DFT results

monoclinic hafnium dioxide (P21/c), (S_O + S_O) complex, charge -1, spin 1/2, on the O site with 3 Hf at a mean 2.08 Å and the O site with 3 Hf at a mean 2.08 Å, about C1 symmetry, nucleus: S with 4 Hf at 2.43 to 2.89 Å and 4 O at 2.65 to 2.74 Å, part of the defect, 2.45 Å from the atom with the most spin
functional: HSE06
remark: the isotropic part lacks core polarization
smallest-magnitude principal component of A(³³S): -1.00 MHz
intermediate-magnitude principal value of the ³³S hyperfine tensor: -1.54 MHz
³³S principal hyperfine coupling constant of largest magnitude: -1.80 MHz